{"formula": "bare Mo(110)", "case": "reaction C6H17N2Si* + H2 → SiMe2(NMe2)2 + H* at a full inhibitor layer of bis(dimethylamino)dimethylsilane (bound by SiMe2(NMe2)2 → SiC6H17N2* + ½ H2; 2.0 per nm²), 1.54 nm² cell", "xc": "r²SCAN+rVV10", "dTS(H–C) of the bond formed in the reaction [Å]": 1.40, "H-H distance at the transition state, for a bond that the reaction breaks [Å]": 2.39, "shorter of the two scissile carbon–molybdenum bond distances at the transition state [Å]": 2.47, "carbon–molybdenum distance in the transition state for the longer of the two such bonds broken in the reaction [Å]": 3.43, "shorter of the two scissile nitrogen–molybdenum bond distances at the transition state [Å]": 2.40, "nitrogen–molybdenum distance in the transition state for the longer of the two such bonds broken in the reaction [Å]": 2.48}
{"formula": "terminal O with a dangling bond, attached to one Si, near the interface of SiO2 on Si(001) in model 2", "case": "3.8 Å deep in amorphous SiO2 measured from interface 2, Fermi level at the VBM of Si, H2 molecules as reservoir", "xc": "HISS", "remark": "one site in one model; not checked against measurements", "E_form(q = 0) with respect to the H-passivated site [eV]": 3.20}